Computed values

Crystal, System, Theory, Remark, r(C-H) [Å], Adsorbate–substrate bond distance d(C–O) [Å], Adsorbate–substrate bond distance d(C–Si) [Å], Height z (z = 0 at the top heavy atom of the adsorbate-free surface) [Å]
α-quartz SiO2(0001) with 9.7 geminal silanols per nm², "C atom (in CH2; bonded to 2 H, and to O and Si of the surface) of reacted CH2 (turned into CH3O (with OH from the slab, on Si)), coverage 0.70 per nm²", r2SCAN+rVV10, other products may be lower, 1.10, 1.43, 1.87, 0.7